Simulation summary

formula & case & functional & remark & transition-state energy above the adsorbed reactants [eV] & TS energy relative to isolated reactants [eV] & reverse barrier from the adsorbed products [eV] & overall energy barrier including desorption (largest rise from any state to a subsequent one) [eV] \\
\hline
low-cristobalite SiO$_{2}$(101) carrying 2.4 TMS-capped sites (OSiMe3) and 2.4 OH per nm² & reaction O-H* + ZnEt2 → O-ZnEt* + C2H6 (first ligand exchange), computational cell spanning 1.63 nm^2 & HSE06-D3(BJ)//r2SCAN+rVV10 with a CCSD(T) cluster correction & r2SCAN+rVV10 missed its lab check on barriers & 0.98 & 0.24 & 1.94 & 0.98 \\